Calculated properties

According to r²SCAN+rVV10, a-Bi20.3Nb14.1O65.6 (remark: a learned potential made the glass) has a vibrational specific heat (harmonic, T = 100 K) of 0.150 J/g·K, a vibrational specific heat (harmonic, T = 150 K) of 0.207 J/g·K, a vibrational specific heat (harmonic, T = 200 K) of 0.249 J/g·K, a vibrational specific heat (harmonic, T = 250 K) of 0.279 J/g·K, a vibrational specific heat (harmonic, T = 300 K) of 0.301 J/g·K and a vibrational specific heat (harmonic, T = 400 K) of 0.329 J/g·K.
At the r²SCAN+rVV10 level, a-In18.2Hf9.8Si6.2Ge2.2O63.6 (remark: a learned potential made the glass) shows a vibrational specific heat (harmonic, T = 500 K) of 0.423 J/g·K and a vibrational specific heat (harmonic, T = 600 K) of 0.439 J/g·K.
At the r²SCAN+rVV10 level, amorphous Si69B31 oxide (remark: a learned potential made the glass) shows a vibrational specific heat (harmonic, T = 100 K) of 0.277 J/g·K, a vibrational specific heat (harmonic, T = 150 K) of 0.427 J/g·K, a vibrational specific heat (harmonic, T = 200 K) of 0.557 J/g·K, a vibrational specific heat (harmonic, T = 250 K) of 0.669 J/g·K, a vibrational specific heat (harmonic, T = 300 K) of 0.765 J/g·K and a vibrational specific heat (harmonic, T = 400 K) of 0.917 J/g·K.
According to r2SCAN, FeCoB metallic glass (atomic ratio Fe:Co:B = 50:36:14) (remark: a learned potential made the glass) has a vibrational specific heat (harmonic, T = 500 K) of 0.468 J/g·K and a vibrational specific heat (harmonic, T = 600 K) of 0.475 J/g·K.
According to r²SCAN+rVV10, a-Ta16.4Ti9.8Pb6.6O67.2 (remark: a learned potential made the glass) has a vibrational specific heat (harmonic, T = 100 K) of 0.144 J/g·K, a vibrational specific heat (harmonic, T = 150 K) of 0.207 J/g·K, a vibrational specific heat (harmonic, T = 200 K) of 0.256 J/g·K, a vibrational specific heat (harmonic, T = 250 K) of 0.293 J/g·K, a vibrational specific heat (harmonic, T = 300 K) of 0.321 J/g·K and a vibrational specific heat (harmonic, T = 400 K) of 0.356 J/g·K.
According to r²SCAN+rVV10, a-Si15.3Bi12.9Pb11O60.9 (remark: a learned potential made the glass) has a vibrational specific heat (harmonic, T = 100 K) of 0.150 J/g·K, a vibrational specific heat (harmonic, T = 150 K) of 0.200 J/g·K, a vibrational specific heat (harmonic, T = 200 K) of 0.237 J/g·K, a vibrational specific heat (harmonic, T = 250 K) of 0.266 J/g·K, a vibrational specific heat (harmonic, T = 300 K) of 0.289 J/g·K and a vibrational specific heat (harmonic, T = 400 K) of 0.321 J/g·K.
According to r²SCAN+rVV10, amorphous B43Al32Si25 oxide (remark: a learned potential made the glass; the cells have voids) has a vibrational specific heat (harmonic, T = 500 K) of 1.08 J/g·K and a vibrational specific heat (harmonic, T = 600 K) of 1.15 J/g·K.
According to r2SCAN, TaNiWB metallic glass (atomic ratio Ta:Ni:W:B = 38:26:14:22) (remark: a learned potential made the glass) has a vibrational specific heat (harmonic, T = 500 K) of 0.210 J/g·K and a vibrational specific heat (harmonic, T = 600 K) of 0.213 J/g·K.